[HSEsol] MnP-type nickel monosilicide (001) in Pnma, 11.0 Å film (remark: doubtful): work function Φ = 4.54 eV; vs experimental value: NiSi (Pnma): work function = 4.84 eV (approximate value)
[r2SCAN] Zr4N, (110)-cut slab, about 11 Å thick: work function Φ = 3.08 eV
[r2SCAN] Ti2CF2, V_C^× center in a sheet, 45-atom cell: work function Φ = 4.56 eV
[MS0] CuIn, (10-10)-cut slab, about 11 Å thick, with Au for the outermost In: work function Φ = 4.65 eV